Calculated properties

When Al2CaC2 [P-3m1] (gap: HSE06) is calculated with Meep, on r2SCAN with the gap of HSE06, the mask's difference in best focus between two pitches is 12.0 nm and the contrast of the mask's dense lines is 99.7 %.

When Hf2InB2 [P-6m2] (gap: HSE06) is calculated with an index that was given by hand (remark: with an index that was given by hand), the mask's difference in best focus between two pitches is 13.3 nm, the thickness for an optical density of 3 at 193 nm is 59 nm, the contrast of the mask's dense lines is 92.9 %, the film's refractive index n at 193 nm is 1.02 and the film's extinction coefficient k at 193 nm is 1.92.

We ran Meep, on r2SCAN with the gap of HSE06 on Sr8Zr2Ta19Fe19Co2Sb21S8 [Imm2] (gap: HSE06) and found that its mask's difference in best focus between two pitches is 6.3 nm and its contrast of the mask's dense lines is 94.6 %.

When L10 MnIr [P4/mmm] (gap: HSE06) is calculated with an index that was given by hand (remark: with an index that was given by hand), the mask's difference in best focus between two pitches is 6.9 nm, the thickness for an optical density of 3 at 193 nm is 40 nm, the contrast of the mask's dense lines is 93.1 %, the film's refractive index n at 193 nm is 1.92 and the film's extinction coefficient k at 193 nm is 2.62.

We ran Meep, on r2SCAN on CsBa2Pd2Si15 [R3] (gap: HSE06) and found that its mask's difference in best focus between two pitches is 13.6 nm and its contrast of the mask's dense lines is 92.2 %.

We ran an index that was given by hand on AlRe2 [I4/mmm] (gap: HSE06) (remark: with an index that was given by hand) and found that its mask's difference in best focus between two pitches is 6.6 nm, its thickness for an optical density of 3 at 193 nm is 53 nm, its contrast of the mask's dense lines is 94.8 %, its film's refractive index n at 193 nm is 1.73 and its film's extinction coefficient k at 193 nm is 2.03.

We ran Meep, on r2SCAN on TiTaO2 [R-3m] (gap: HSE06) and found that its mask's difference in best focus between two pitches is 6.5 nm and its contrast of the mask's dense lines is 97.4 %.

When Ru3ZrSc2 [P-3m1] (gap: HSE06) is calculated with Meep, on r2SCAN, the mask's difference in best focus between two pitches is 13.1 nm and the contrast of the mask's dense lines is 90.9 %.

We ran an index that was given by hand on Ta4AlS8 [F-43m] (gap: HSE06) (remark: with an index that was given by hand) and found that its mask's difference in best focus between two pitches is 5.1 nm, its thickness for an optical density of 3 at 193 nm is 38 nm, its contrast of the mask's dense lines is 96.6 %, its film's refractive index n at 193 nm is 2.99 and its film's extinction coefficient k at 193 nm is 2.60.

When Al3FeSi2 [Pbcn] (gap: HSE06) is calculated with an index that was given by hand (remark: with an index that was given by hand), the mask's difference in best focus between two pitches is 6.1 nm, the thickness for an optical density of 3 at 193 nm is 46 nm, the contrast of the mask's dense lines is 94.9 %, the film's refractive index n at 193 nm is 2.00 and the film's extinction coefficient k at 193 nm is 2.30.

When Pd3Ca6SrO12 [C2] (gap: HSE06) is calculated with Meep, on r2SCAN with the gap of HSE06, the mask's difference in best focus between two pitches is 10.3 nm and the contrast of the mask's dense lines is 100 %.

We ran Meep, on r2SCAN with the gap of HSE06 on Y3InRh4O12 [Pm] (gap: HSE06) and found that its mask's difference in best focus between two pitches is 12.1 nm and its contrast of the mask's dense lines is 100 %.

When Bi5InCd2 [Cm] (gap: HSE06) is calculated with an index that was given by hand (remark: with an index that was given by hand), the mask's difference in best focus between two pitches is 7.5 nm, the thickness for an optical density of 3 at 193 nm is 56 nm, the contrast of the mask's dense lines is 94.9 %, the film's refractive index n at 193 nm is 1.60 and the film's extinction coefficient k at 193 nm is 1.93.

When LaAsO [Cmcm] (gap: HSE06) is calculated with Meep, on PBEsol, the mask's difference in best focus between two pitches is 6.6 nm and the contrast of the mask's dense lines is 96.3 %.

We ran Meep, on r2SCAN+rVV10 on NbTaHg2S4 [Pm] (gap: HSE06) and found that its mask's difference in best focus between two pitches is 5.8 nm and its contrast of the mask's dense lines is 96.2 %.

When BiPtIr2Hf2ScSb2 [Imm2] (gap: HSE06) is calculated with Meep, on r2SCAN with the gap of HSE06, the mask's difference in best focus between two pitches is 5.7 nm and the contrast of the mask's dense lines is 94.6 %.